Calculated properties

Calculations on NiRhB (space group Fdd2) with DFT (r2SCAN) yield an interband imaginary permittivity ε″ at 0.5 eV of 90, an interband imaginary permittivity ε″ at 0.75 eV of 57, an interband imaginary permittivity ε″ at 1 eV of 38, an interband imaginary permittivity ε″ at 1.25 eV of 29, an interband imaginary permittivity ε″ at 1.5 eV of 22 and an interband imaginary permittivity ε″ at 2 eV of 18.
With DFT (r2SCAN), we obtain for Y4IrSeS2 (space group P2/m) an interband imaginary permittivity ε″ at 3 eV of 6.8 and an interband imaginary permittivity ε″ at 5 eV of 8.1.